{"formula": "rhombohedral Pt15Sn2Ta2Tm(0001) surface", "sg": "R-3m, No. 166", "xc": "the study of adsorption in HSE06+D4 (starting from r²SCAN's structures)", "adsorption energy of hydrogen from HSE06 with the D4 dispersion correction [eV]": -0.57, "adsorption energy of sulfur from HSE06 with the D4 dispersion correction [eV]": -1.24, "E_ads(H) − E_ads(S) (HSE06+D4) [eV]": 0.67}
{"formula": "orthorhombic CuHgZr(001) surface", "sg": "Pnma, No. 62", "xc": "the study of adsorption in HSE06+D4 (starting from r²SCAN's structures)", "adsorption energy of hydrogen from HSE06 with the D4 dispersion correction [eV]": -0.69, "ΔE_ads(OH) at the HSE06-D4 level [eV]": -0.75, "hydrogen adsorption energy minus OH adsorption energy from HSE06 with the D4 dispersion correction [eV]": 0.06}
{"formula": "orthorhombic CsRb2SSe3V(010) surface", "sg": "Cmc2_1, No. 36", "xc": "the study of adsorption in HSE06+D4 (starting from r²SCAN+rVV10's structures)", "adsorption energy of hydrogen from HSE06 with the D4 dispersion correction [eV]": 0.06}
{"formula": "TiTaV2O9I", "sg": "P4/n", "case": "(001) surface, slab: large", "xc": "the study of adsorption in HSE06+D4 (starting from r²SCAN+rVV10's structures)", "adsorption energy of hydrogen from HSE06 with the D4 dispersion correction [eV]": -0.57}